{"formula": "zinc-blende AlSb(110) on a tetragonal BaSrTi2O6(100) [perovskite (110)] substrate", "xc": "r²SCAN+rVV10 with HSE06 band edges", "valence offset (film less substrate) [eV]": 2.84, "conduction offset (film less substrate) [eV]": 1.09}
{"formula": "hexagonal BN(0001)/hexagonal Na3Sb(0001) stack", "xc": "r²SCAN+rVV10", "work of separation [J/m²]": 0.25, "shortest distance across [Å]": 2.80, "interface dipole [eV]": -0.35}
{"formula": "CsCl-type ThTe(110)/c-BN(110) stack", "xc": "r²SCAN+rVV10", "shortest distance across [Å]": 2.35, "interface dipole [eV]": -1.99}
{"formula": "monoclinic La2Si2O7(011)/cubic BeSe(100) stack", "xc": "r²SCAN+rVV10", "work of separation [J/m²]": 1.62, "shortest distance across [Å]": 1.52, "interface dipole [eV]": -3.64}